Simulation summary

Calculations on hafnium titanium silicide (HfTiSi) (P4/nmm, tetragonal) with PET-OMat-S (machine-learned potential) yield a bulk modulus of 133 GPa. With DFT (r2SCAN), we obtain for LaGdGa2Al6 (Amm2) a bulk modulus of 78 GPa. Calculations on lanthanum ruthenium indium boride (LaRu₂In₂B) (P4/mmm, tetragonal) with hybrid DFT (HSE06) yield a bulk modulus of 134 GPa. Calculations on Na2LiZr3Rh3Sn3 (Imm2) with HISS yield a bulk modulus of 133 GPa. Calculations on titanium vanadium nitride (TiVN) (P4/nmm, tetragonal) with DFT (PBEsol) yield a bulk modulus of 245 GPa. Calculations on Li₂Hg₂TeSe (C2/m, monoclinic) with hybrid DFT (HSE06) yield a bulk modulus of 18 GPa. Calculations on Hf2CSb (R-3m) with PET-OMat-S (machine-learned potential) yield a bulk modulus of 133 GPa. With DFT (PBEsol), we obtain for B4P2AsSb (Pmm2) a bulk modulus of 143 GPa. With PET-OMat-S (machine-learned potential), we obtain for AgAuAl2O4 (P-3m1) (2 + 2 superlattice) a bulk modulus of 162 GPa. With r2SCAN+D3(BJ), we obtain for Sr2KTl3O4 (Cm) a bulk modulus of 38 GPa. Calculations on intermetallic IrPt₂Fe (Pmmm, orthorhombic) with DFT (PBEsol) (remark: not the ground state) yield a bulk modulus of 271 GPa. With MACE-MPA-0 (machine-learned potential), we obtain for AgCuGa2O4 (P-6m2) a bulk modulus of 134 GPa. With DFT (PBEsol), we obtain for intermetallic CaAu₂Ag₂ (I4/mmm, tetragonal) a bulk modulus of 87 GPa. Calculations on intermetallic NiAg₄ (I4/m, tetragonal) with hybrid DFT (HSE06) yield a bulk modulus of 103 GPa. Calculations on intermetallic Ru₄Ni₂Al₃Ga₃ (I4/mmm, tetragonal) with PET-OMat-S (machine-learned potential) yield a bulk modulus of 177 GPa. Calculations on indium gallium aluminum nitride (In₃Ga₂Al₂N₇) (I-4m2, tetragonal) with DFT (PBEsol) yield a bulk modulus of 166 GPa. With SevenNet-0+D3(BJ) (machine-learned potential), we obtain for Zn₂SnSiO₆ (R3, rhombohedral) a bulk modulus of 166 GPa. With DFT (PBEsol), we obtain for indium gallium nitride (In₄Ga₃N₇) (R3m, rhombohedral) a bulk modulus of 151 GPa. With PET-OMat-S (machine-learned potential), we obtain for intermetallic ScPdGa₅ (P4/mmm, tetragonal) a bulk modulus of 80 GPa. With MACE-MPA-0 (machine-learned potential), we obtain for YSc4 (I4/mmm) a bulk modulus of 48 GPa. With DFT (PBEsol), we obtain for Sr₂Ni₂Si₅Ge (Amm2, orthorhombic) a bulk modulus of 97 GPa. With DFT (PBEsol), we obtain for ScPO₄ (P2/c, monoclinic) a bulk modulus of 204 GPa. With PET-MAD-S 1.6 (machine-learned potential), we obtain for Au4Ca4Bi3Sb (P-43m) a bulk modulus of 56 GPa. Calculations on Ga3InNAs3 (Pmm2) with PET-OMat-S (machine-learned potential) yield a bulk modulus of 69 GPa.